Simulation summary

Crystal & Symmetry & Functional & Remark & Result & experiment \\
\hline
Zn7S4Se3 & R3m & DFT-PBEsol & - & static permittivity 9.5 & - \\
Zr$_{4}$TiMoN$_{6}$ & P3m1 & SevenNet-0 (machine-learned potential) & without LO-TO splitting & top optical phonon 501 cm⁻¹ & - \\
Rh3In4 & Cmmm & PET-OMAD-S (machine-learned potential) & without LO-TO splitting & top optical phonon 216 cm⁻¹ & - \\
zinc-blende cadmium(II) selenide & F-43m & DD-RSH-CAM & - & calculated band gap 1.56 eV & band gap 1.7 eV (sphalerite, 300 K, direct) \\